First-principles data

| formula | space group | theory | result |
|---|---|---|---|
| Ti4AsN2 | Cmcm | r²SCAN | DOS(E_F) 0.46 per eV per atom |
| scandium hafnium palladium silicide (ScHfPd4Si2) | Amm2, orthorhombic | r²SCAN | elastic stiffness constant C11 312 GPa; elastic stiffness constant C12 142 GPa; elastic stiffness constant C13 82.3 GPa; elastic stiffness constant C22 215 GPa; elastic stiffness constant C23 149 GPa; elastic stiffness constant C33 256 GPa |
| sodium terbium yttrium selenide (Na2TbYSe4) | P2/m, monoclinic | r2SCAN+rVV10 | m_h* along b 0.58 m0; hole effective mass along [100] 0.58 m0; out-of-plane hole effective mass (⊥ ab) 2.4 m0 |
| C28H32CdN2O4P2S4 | P-1, triclinic | r2SCAN+rVV10 shifted to the HSE06 gap | index of refraction at 17° to the a-axis for a wavelength of 589 nm 1.74; refractive index at 589 nm in a direction 23° from the b axis 1.87; refractive index n for 589 nm light polarised at 29° to the c axis 1.98 |
| NaBeN | Cmce | r2SCAN shifted to the HSE06 gap | n(0) 1.96; optical dielectric constant 3.84; RI at 589 nm 2.04; long-wavelength birefringence 0.012; double refraction for 589 nm light 0.017; photon energy at which the direct absorption coefficient reaches 1 μm⁻¹ 2.65 eV |
| Ba-Pt-Au compound Ba2PtAu | Amm2, orthorhombic | r²SCAN | volume-specific absorption cross-section σ_abs/V of a small sphere in H₂O (400–700 nm) 16 μm²/μm³; volume-specific absorption cross-section σ_abs/V of a small sphere in H₂O (700–1350 nm) 10 μm²/μm³ |
| Ti-Ga-Al compound Ti6GaAl5 | P2/m, monoclinic | r²SCAN | mean net atomic charge of Ti from Bader analysis 0.81 e; mean net atomic charge of Ga from Bader analysis -1.41 e; mean net atomic charge of Al from Bader analysis -0.68 e |
| potassium thallium manganese chloride (KTlMnCl4) | P2_1/m, monoclinic | r2SCAN+U+rVV10 | manganese electric field gradient (V_zz) 1.56 ×10²¹ V/m²; (V_xx − V_yy)/V_zz at the Mn site 0.70; Mn quadrupolar coupling constant C_Q (absolute value) 12.4 MHz; highest nuclear quadrupole resonance frequency of manganese 3.45 MHz |
| InCrS3 | P21/m | r2SCAN+rVV10 | In 5s PDOS per atom integrated over occupied states 1.0; In 5s-band center vs. VBM (occupied states) -6.22 eV; In 5p PDOS per atom integrated over occupied states 1.5; Cr 3d PDOS per atom integrated over occupied states 4.7; Cr 3d-band center vs. VBM (occupied states) -2.15 eV; S 3p PDOS per atom integrated over occupied states 4.6 |
| calcium silver plutonium oxide (Ca2AgPuO6) | C2/m, monoclinic | HSE06 | theoretical bandgap energy 1.63 eV |
| Ti3CSb | Cmcm | r²SCAN | mean net atomic charge of Ti from Bader analysis 1.26 e; mean net atomic charge of C from Bader analysis -2.19 e; mean net atomic charge of Sb from Bader analysis -1.58 e |
| RhIr5Al6 | Cmmm | r²SCAN | volume-specific absorption cross-section σ_abs/V of a small sphere in H₂O (400–700 nm) 16 μm²/μm³; volume-specific absorption cross-section σ_abs/V of a small sphere in H₂O (700–1350 nm) 6.5 μm²/μm³ |
| strontium iridium silicide (Sr2Ir12Si7) | P-3, trigonal | r²SCAN | interband part of Im ε(ω) at a photon energy of 0.5 eV 58; interband part of Im ε(ω) at a photon energy of 0.75 eV 37; interband part of Im ε(ω) at a photon energy of 1 eV 26; interband part of Im ε(ω) at a photon energy of 1.25 eV 31; interband part of Im ε(ω) at a photon energy of 1.5 eV 31; interband part of Im ε(ω) at a photon energy of 2 eV 22 |
| Nb2WSe2S4 | Cm, monoclinic | r2SCAN+rVV10 | incompressibility 52 GPa |
| sodium lanthanum actinium selenide (Na2LaAcSe4) | P2/m, monoclinic | r2SCAN+rVV10 | lanthanum electric field gradient (V_zz) 3.15 ×10²¹ V/m²; (V_xx − V_yy)/V_zz at the La site 0.17; La quadrupolar coupling constant C_Q (absolute value) 15.7 MHz; highest nuclear quadrupole resonance frequency of lanthanum 3.35 MHz; actinium electric field gradient (V_zz) 8.86 ×10²¹ V/m²; (V_xx − V_yy)/V_zz at the Ac site 0.30 |
| K2Pt(NO2)4Cl2 | P21/c | r²SCAN | electron band mass 2.40 m0 |